Computed values

Compound & Symmetry & Theory & net spin moment [μB/atom] \\
\hline
CrRb$_{2}$F$_{4}$ & No. 123 & r2SCAN+U & 0.0 \\
Al$_{3}$Tl$_{2}$K$_{2}$F$_{13}$ & No. 11 & r2SCAN+rVV10 & 0.0 \\
YCaB$_{8}$ & No. 65 & DFT-r2SCAN & 0.0 \\
BiGeTe$_{3}$ & No. 162 & r2SCAN+rVV10 & 0.0 \\
KNi3As2 & C2/m & DFT-r2SCAN & 0.0 \\
Cs2TlTaSe4 & I-42m & r2SCAN+rVV10 & 0.0 \\
ZrTeS & No. 156 & r2SCAN+D4 & 0.0 \\
Li$_{2}$BeF$_{4}$ (dilithium tetrafluoroberyllate) & No. 122 & DFT-r2SCAN & 0.0 \\